## In7Te10 (R32)
r²SCAN results
ΔEf: -0.46 eV per atom